DFT results

Compound  Space group  Case  Method  Remark  Surface formation energy [J/m^2]
Zn5La4Ca (101)  P4/mmm  film thickness 10.8 Å  DFT (r2SCAN)  -  1.06
YRh2B2C  I4/mmm  (100) surface, 5.6 Å film  DFT (LDA)  doubtful: it includes the strain energy of another functional's geometry  2.37
RhAsTe  P213  (001) surface, 6.2 Å film  DFT (r2SCAN)  -  0.85
SnAgAu4 (010)  C2/m  film thickness 13.2 Å  DFT (r2SCAN)  -  0.97